Simulation summary

With DFT-r2SCAN, we obtain for the strontium gallium telluride Sr2GaTe4 (P21/m, monoclinic) a density of states within about 0.4 eV of the Fermi level of 0.075 states/eV per atom.

Calculations on Cr3NbHf2N6 (P3m1) with DFT-PBEsol yield a density of states within about 0.4 eV of the Fermi level of 0.411 states/eV per atom, a spin polarisation near the Fermi level of 13.96 % and a largest spin moment on one atom of 2.387 μB.

With r2SCAN+rVV10, we obtain for ZrV2Se4Te2 (P3m1, trigonal) (ferromagnetic) a density of states within about 0.4 eV of the Fermi level of 0.588 states/eV per atom, a spin polarisation near the Fermi level of 65.46 % and a largest spin moment on one atom of 1.504 μB.

Calculations on Zn9Te2SeC9 (P-62m) with DFT-r2SCAN yield a density of states within about 0.4 eV of the Fermi level of 0.298 states/eV per atom.

Calculations on ZrAuSn (Pnma) with DFT-r2SCAN yield a density of states within about 0.4 eV of the Fermi level of 0.418 states/eV per atom.

With DFT-PBEsol, we obtain for the Mn-Ag-Pt compound MnAg6Pt2 (Immm, orthorhombic) (opposite spins on successive (110) layers) a density of states within about 0.4 eV of the Fermi level of 0.334 states/eV per atom, a largest spin moment on one atom of 4.000 μB and an energy relative to the ferromagnetic start of 64.65 meV per Mn atom.

With DFT-r2SCAN, we obtain for the Ta-Al compound Ta6Al7 (R-3m, rhombohedral) (under uniaxial strain of -2% in the [11-20] direction) a density of states within about 0.4 eV of the Fermi level of 0.560 states/eV per atom, an energy relative to the unstrained cell of 5.795 meV/atom and a uniaxial stress, positive in tension of -5.908 GPa.

Calculations on La4GeAsSe2 (P2/m) with MS-PBEl yield a density of states within about 0.4 eV of the Fermi level of 0.314 states/eV per atom.

Calculations on Mn6S4SeTe (Cm, monoclinic) with DFT-PBEsol (remark: not the ground state) yield a density of states within about 0.4 eV of the Fermi level of 0.632 states/eV per atom, a spin polarisation near the Fermi level of -21.39 % and a largest spin moment on one atom of 4.179 μB.

With OFR2, we obtain for Ag2CdSnSe2Te2 (Ama2, orthorhombic) a density of states within about 0.4 eV of the Fermi level of 0.377 states/eV per atom.

Calculations on the tantalum niobium tungsten telluride TaNb2WTe8 (P-6m2, hexagonal) with DFT-HSE06 yield a density of states within about 0.4 eV of the Fermi level of 0.465 states/eV per atom.

Calculations on Lu6O3N2 (C2/m) (+1.5% biaxial strain in the (100) plane, other dimensions held) with DFT-HSE06 yield a density of states within about 0.4 eV of the Fermi level of 0.295 states/eV per atom.

Calculations on the Ce-Pd-Pt-Al compound Ce2PdPt5Al4 (Cmmm, orthorhombic) with DFT-HSE06 (remark: doubtful) yield a density of states within about 0.4 eV of the Fermi level of 0.368 states/eV per atom.

Calculations on the Y-Sc-Ni compound Y2ScNi9 (R-3m, rhombohedral) (P = 4.5 GPa) with DFT-PBEsol yield a density of states within about 0.4 eV of the Fermi level of 0.972 states/eV per atom, a spin polarisation near the Fermi level of -1.81 % and a largest spin moment on one atom of 0.028 μB.

With DFT-r2SCAN, we obtain for the nickel platinum telluride NiPtTe10 (C2/m, monoclinic) (biaxially strained by +1% in the (001) plane) a density of states within about 0.4 eV of the Fermi level of 0.390 states/eV per atom, an energy relative to the unstrained cell of 1.629 meV/atom and a mean in-plane stress, positive in tension of 0.838 GPa.

With DFT-PBEsol, we obtain for the Pt-Ni compound PtNi8 (I4/mmm, tetragonal) (ferromagnetic) a density of states within about 0.4 eV of the Fermi level of 1.501 states/eV per atom, a spin polarisation near the Fermi level of -61.11 % and a largest spin moment on one atom of 0.686 μB.